Computed values

crystal, space group, system, method, remark, electron affinity [eV], lab value
AlBiS3 (10-2) surface, #14, "terminated by S over Bi, from the bulk band edges", hybrid DFT (HSE06), -, 3.20, -
C12H10O2PbS2 (101) surface, #14, "terminated by H over a half-occupied layer of H4C2O2, 2 C and H, from the bulk band edges", r²SCAN+rVV10, -, 3.70, -
ordered Ba0.5Ca0.5Ga2O4 (110) surface, #44, "terminated by a half-occupied layer of Ba over GaO, from the bulk band edges", DFT (r2SCAN), -, 2.84, -
BaCa(CO3)2, P21/m, "(100) surface, ending in O over 2 O, from the bulk band edges", DFT (r2SCAN), -, 0.74, -
Ba2O6TeZn (111) surface, #225, "terminated by a half-occupied layer of Zn over BaO3, from the bulk band edges", hybrid DFT (HSE06), -, 3.14, -
BiLa3O7 (110) surface, #63, "terminated by a half-occupied layer of La2Bi2 over 3 O, from the bulk band edges", DFT (r2SCAN), -, 2.73, -
tetragonal diarsenic pentoxide (101) surface, -, "terminated by As over O and O, from the bulk band edges", hybrid DFT (HSE06), -, 5.63, -
olivine manganic phosphate (110) surface, -, "terminated by O over O and P, from the bulk band edges", hybrid DFT (HSE06), -, 7.00, -
TbN, Fm-3m, "(210) surface, ending in TbN over TbN, from the bulk band edges", hybrid DFT (HSE06), 4f levels left out, 2.85, -
nickel dihydroxide (Ni(OH)2), #164, "(01-13) surface, terminated by H (out of NiH2) over O, NiH (out of NiH2) and O, from the bulk band edges", hybrid DFT (HSE06), -, 0.19, -
CdInPS (01-18) surface, #160, "terminated by CdInPS over CdInPS, from the bulk band edges", hybrid DFT (HSE06), -, 4.25, -
O8SiZr3 (001) surface, #121, "terminated by 2 O over 2 Zr, from the bulk band edges", DFT (r2SCAN), -, 3.43, -
Ag3F8Fe (110) surface, #1, "terminated by Ag over F, from the bulk band edges", DFT (r2SCAN), -, 6.85, -
barium selenide (BaSe), #221, "(111) surface, terminated by a half-occupied layer of Se over Ba, from the bulk band edges", r²SCAN+rVV10, -, 2.89, "BaSe (cubic, Fm-3m): electron affinity 0.95 eV (298 K)"
ordered AlSb0.5P0.5 (101) surface, #122, "terminated by a half-occupied layer of Sb over Al, from the bulk band edges", r²SCAN+rVV10, -, 3.80, -
magnesium tetraphosphide (MgP4), #14, "(001) surface, terminated by Mg over P, from the bulk band edges", hybrid DFT (HSE06), -, 3.14, -
BaMgNa2O8P2 (10-10) surface, #147, "terminated by a half-occupied layer of BaMg over O, from the bulk band edges", DFT (r2SCAN), -, -1.00, -
lithium hydrogen selenite (LiHSeO3), #19, "(010) surface, terminated by O over O and LiH, from the bulk band edges", DFT (r2SCAN), -, 1.68, -
CaTiN2, Pmmn, "(001) surface, ending in Ca over N, from the bulk band edges", hybrid DFT (HSE06), -, 1.62, -
Ba3Se7Zr2 (101) surface, #139, "terminated by a half-occupied layer of Ba over Se, from the bulk band edges", r²SCAN+rVV10, -, 3.94, -
BaCo4InO7 (010) surface, #1, "terminated by Co over O and Co2O3, from the bulk band edges", r²SCAN+U, -, 4.41, -
ordered Ba0.75Sr0.25O (010) surface, #65, "terminated by Ba2O2 over BaSrO2, from the bulk band edges", DFT (r2SCAN), -, 0.38, -
F4MnNa (010) surface, #14, "terminated by F over F, from the bulk band edges", r²SCAN+U, -, 5.11, -
ZnGa2TeS3, P1, "(001) surface, ending in half a plane of Ga over 2 S, from the bulk band edges", hybrid DFT (HSE06), -, 4.21, -